gaseous CoH(cod), name: (1,5-cyclooctadiene)hydridocobalt; PBE0-D3(BJ)//ωB97X-D3(BJ) (remark: the singlet is spin-contaminated, so the true gap may differ much; a ground state's spin is unsure); relative electronic energy of the singlet (triplet = 0): 0.51 eV